{"formula": "CoPtIr2Ge2Si6", "sg": "Pm", "xc": "HSE06 hybrid DFT", "calculated band gap [eV]": 0.0}